First-principles data

At the PBEsol ΔSCF on r2SCAN+rVV10 geometries level, a surface Hf atom (bonded to 6 O, and to Cl of the adsorbate; 1.3 Å below the adsorbate-free surface's top heavy atom; one of 4 alike) beside reacted SiCl4 (split into Cl3Si (on Hf and O) and Cl (on Hf)) on bare monoclinic HfO2(-111) (coverage 0.76 per nm²) (remark: its lab check passed, but had no case like this; other products may be lower; less sure for a transition metal in a compound) shows a Hf 4f7/2 CLS relative to the substrate component of 0.11 eV.